Calculated properties

## first intermediate for cleavage by aqueous F⁻ of the Si–N bond joining SiF3 to N(CH3)2 in a SiCN cluster model, 3 further explicit waters, etchant at 1 mol/L, associative path; at this point: adduct
B3LYP-D4/C-PCM results
Si-N distance (bond to the leaving group): 1.744 Å

## a free-standing (100) film of 6 cation layers cut from polar orthorhombic (Pca21) Hf0.5Zr0.5O2, polar axis c, Hf and Zr in alternate planes, with 1 H2O taken up on each face per 26 Å² cell
r²SCAN+rVV10 results
remark: this method missed its lab check; the bare film is only metastable
energy change from the bare film (per H2O taken up, negative if favorable): -2.094 eV

## a Ga dangling bond (backed by three N) with added F near the interface of HfO2 on GaN(0001), 0.7 Å into the GaN from interface 1, the Ga face, (0001), of GaN against HfO2
HISS results
remark: one site in one model; shallow levels aren't counted; a lower structure may be missing; the passivant also bonds to other atoms
stable charge across the gap of GaN: 0.00 e

## bare Mo(110), band of the twist of NH2 bonded to two Mo (one mode per cell) at the reacting site after the step NH3 → NH2* + H* (NH3 dissociates at a bond to H), 1.1 nm² cell
GGA-PBEsol results
remark: not checked against measurements; the product may have lower forms
infrared intensity (per cell, field normal to the surface): 0.0 km/mol

## CH3OH adsorbed on Mo/Si-terminated tetragonal MoSi2(110)
detailed balance with unit sticking on optB88-vdW//rev-vdW-DF2 results
remark: the same calculation in rev-vdW-DF2 missed its lab check on binding energies
log10 of the desorption rate constant in s⁻¹ (200 °C): 7.3
log10 of the desorption rate constant in s⁻¹ (300 °C): 8.8
log10 of the desorption rate constant in s⁻¹ (400 °C): 9.8

## Ta_i in amorphous W39Si23N38, initially placed in the largest voids and relaxed, averaged over sites
r²SCAN results
remark: this method missed its lab check; a learned potential made the glass; the glass settled further at some sites; other atoms move most in some hops; single hops understate the barrier to diffusion
barrier of the easiest single hop: 1.85 eV
solution energy at the easiest hop's saddle (against bulk Ta): 1.22 eV

## Si(100)-(2×1), with one H on each dimer atom, C atom (in C5H7NiO2; bonded to 3 H and C; one of 2 alike) of the adsorbed product of the step Si-H* + Ni(acac)2 → Si-Ni(acac)* + Hacac, coverage 0.85 per nm²
r²SCAN on r²SCAN+rVV10 geometries results
remark: the product may have lower forms
Bader charge of C (ground state): 0.02 e
Bader charge of C (with the core hole, counting its charge): -1.12 e
adsorbate's gain of Bader electrons with the core hole (which overstates the charge transfer): 0.27

## wurtzite Zn0.67Mg0.33O with 4.17% of the anions replaced by Se, zero stress, single Zn32Mg16O46Se2 SQS, lowest-energy unconstrained switching path found, 48 f.u. reversed
HSE06 on r²SCAN+rVV10 geometries results
remark: not checked against measurements
switching barrier: 48.1 meV per formula unit

## amorphous indium zinc oxide with an atomic In:Zn ratio of 5:1, O atom (of a hydroxyl; neighbours In at 2.13 Å (which has 6 O), In at 2.29 Å (5 O), In at 2.36 Å (6 O); H at 0.968 Å; 0.97 Å from the defect) at interstitial H (charge +1; as a hydroxyl; nearest metals In at 2.5 Å, In at 2.6 Å, In at 2.7 Å, In at 2.8 Å and In at 3.2 Å)
HSE06 ΔSCF on r²SCAN geometries results
remark: a learned potential made the glass; without the cell's charged background, about 0.2 eV higher per unit of positive charge
core-level O 1s binding-energy shift (relative to its element's mean in the defect-free film): 1.53 eV

## hydroxylated monoclinic HfO2(001), with 7.6 bridging OH per nm², B atom (in B2H6; bonded to 3 H, and to O of the surface) of reacted B2H6 (rearranged), coverage 0.95 per nm²
PBEsol ΔSCF on r²SCAN+rVV10 geometries results
remark: not checked against measurements; other products may be lower
core-level B 1s binding-energy shift (relative to B bonded to 4 H and B in gaseous B2H6): -1.92 eV

## gaseous W(CO)2, name: dicarbonyltungsten
CCSD(T)//ωB97X-D3(BJ) results
adiabatic electron affinity: 1.79 eV

## CsCl-type NiAl Σ3 (111)[1-10] symmetric tilt boundary with Sn replacing Ni, solute coverage of 1.76 nm⁻²
GGA-PBEsol results
remark: not checked against measurements
segregation energy from the same sort of site in bulk NiAl (negative if bound) (most stable site): -1.28 eV

## α-cristobalite SiO2(101) with a single-silanol density of 4.9 nm⁻², band of the antisymmetric deformation of CH3 bonded to Si (6 modes per cell) at the reacting site after the step O-H* + SiMe3(NMe2) → O-SiMe3* + HNMe2, cell area 1.6 nm²
GGA-PBEsol results
remark: such values missed their lab check in r2SCAN+rVV10; the product may have lower forms
harmonic wavenumber (intensity-weighted mean): 1390 cm-1

## a C dangling bond (backed by three Si) with added SH near the interface of Al2O3 on 4H-SiC(0001), 1.1 Å into the 4H-SiC from interface 2, the C face, (000-1), of 4H-SiC against Al2O3
r²SCAN results
remark: one site in one model; the site was built around H, so may be tight; a lower structure may be missing; the passivant doesn't stay bonded at the defect; the defect moves or rebonds away from this site; its depth differs with its charge; not checked against measurements
binding energy (positive if bound) relative to a free SH radical (charge -1 before and after): -1.25 eV
binding energy (positive if bound) relative to a free SH radical (Fermi level at the CBM of 4H-SiC): -1.16 eV

## hydroxylated rutile SnO2(110) with terminal OH groups at 4.7 per nm² and bridging OH groups at 4.7 per nm², C atom (in C2H5Zn; bonded to 2 H, C and Zn) of the adsorbed product of the step O-H* + ZnEt2 → O-ZnEt* + C2H6, adsorption density 0.78 nm⁻²
r²SCAN+rVV10 results
remark: the product may have lower forms
bond length C-H: 1.09 Å
bond length C-C: 1.53 Å
bond length C-Zn: 1.94 Å
height above the adsorbate-free surface's top heavy atom: 2.5 Å

## tetragonal Hf0.5Zr0.5O2:La,W (P42/nmc, 6.25% La and 3.12% W relative to all cations), zero stress, one Zr15Hf14La2WO64 special quasirandom structure (SQS)
r²SCAN results
remark: not checked against measurements
shortest edge of the pseudocubic cell: 5.118 Å
middle edge of the pseudocubic cell: 5.140 Å
longest edge of the pseudocubic cell: 5.230 Å

## hydroxylated α-Al2O3(0001) (5.1 terminal OH/nm², 5.1 bridging OH/nm²), C atom (in C9H17N2Zr; bonded to H, 2 C and Zr; one of 5 alike) of the adsorbed product of the step O-H* + ZrCp(NMe2)3 → O-Zr(C5H5)(NMe2)2* + HNMe2, adsorption density 0.73 nm⁻²
HSE06 ΔSCF on r²SCAN+rVV10 geometries results
remark: its lab check passed, but had no case like this; the product may have lower forms
core-level C 1s binding energy (from the vacuum level of the adsorbate-free surface, calibrated to one measured line): 290.75 eV

## SiO2 on Si0.75Ge0.25(001) pseudomorphic to Si, Si dangling bond (backed by two Si and one Ge, a centre of the Pb family) with added Cl near the interface, depth in Si0.75Ge0.25 = 0.9 Å, relative to interface 1
r²SCAN results
remark: one site in one model; shallow levels aren't counted; a lower structure may be missing
stable charge across the gap of Si0.75Ge0.25: 0.00 e

## Os monomer on Ta(110)
r²SCAN+rVV10 results
distance to the nearest Ta atom (at the easiest hop's saddle): 2.38 Å
height above the clean surface's outermost atom (at the easiest hop's saddle): 1.76 Å
Bader charge (at the easiest hop's saddle): -1.13 e
magnitude of its Hirshfeld spin moment (at the easiest hop's saddle): 0.00 μB

## hydroxyl-terminated hexagonal La2O3(0001) with a surface OH density of 10.0 nm⁻², reaction O-Zr(C5H5)(NMe2)2* + H2O → O-Zr(C5H5)(NMe2)(OH)* + HNMe2 (co-reactant's ligand exchange; following O-H* + ZrCp(NMe2)3 → O-Zr(C5H5)(NMe2)2* + HNMe2; the grafted Zr is bonded to one O and one OH of the surface), 1.20 nm² surface cell
transition-state theory on ωB97M-V//r²SCAN+rVV10 results
remark: r2SCAN+rVV10 missed its lab check on barriers; the barrier may be largely the molecule's release from another site
log10 of the rate of crossing the barrier in s⁻¹ (from the gas at 1 Torr, per free site, 400 °C): 4.9
log10 of the rate constant of crossing the barrier in s⁻¹ (from the adsorbed state, 100 °C): 8.3
log10 of the rate constant of crossing the barrier in s⁻¹ (from the adsorbed state, 200 °C): 9.4
log10 of the rate constant of crossing the barrier in s⁻¹ (from the adsorbed state, 300 °C): 10.1
log10 of the rate constant of crossing the barrier in s⁻¹ (from the adsorbed state, 400 °C): 10.6

## SiC (P63mc), interstitial N at the Si core of the basal 90° Shockley partial, 4H polytype, Burgers vector 1/3⟨1-100⟩, line along ⟨11-20⟩, glide plane (0001), core structure: glide set, with the single-period reconstruction, one defect per 12.3 Å of line
r²SCAN results
distance from N to its nearest atom (in the bulk, charge 0): 1.38 Å
Löwdin charge of N (in the bulk, charge 0): -0.73 e
Hirshfeld moment of N (in the bulk, charge 0): 0.10 μB
relaxation volume (in the bulk, charge 0): 11.5 Å³

## decomposition of adsorbed CHCHCCHCHCHCC to adsorbed CHCCHCHCHCC and adsorbed CH on the Rh(100) surface
rev-vdW-DF2 results
C-C distance in the transition state (breaking bond): 1.65 Å
magnitude of the transition state's imaginary frequency (rigid slab): 338 cm-1
net Bader charge on the adsorbate in the transition state: -1.07 e
zero-point correction to the forward barrier: -0.12 eV

## MFM capacitor at V = 0 (film: Pca21 ZrO2 (001), both electrodes: W (110)), 8 cation planes thick, bcc W strained to fit the film, abrupt single-domain model, polarization counted from cubic fluorite, with 1/2 F added for each outermost cation at its top interface, at the bottom electrode
LDA on r²SCAN+rVV10 geometries results
remark: the same calculation in r2SCAN+rVV10 missed its lab check; includes any change in the interface's bonding
change in the electron barrier on polarization switching (pointing away from the electrode minus toward it): -0.27 eV

## the second transition state in the aqueous cleavage of the Si-N bond of Si(CH3)2(NH2)-NHSiH3 (a cluster model of SiCN) by HF2⁻ with NH4⁺, 3 further explicit waters, etchant at 1 mol/L, its parts already together, associative path; at this point: H transfer
ωB97M-V/SMD//B3LYP-D4 results
Si-N Wiberg bond order (bond to the leaving group): 0.64
intrinsic atomic orbital charge on the central Si: 1.62 e
intrinsic atomic orbital charge on the leaving N: -1.03 e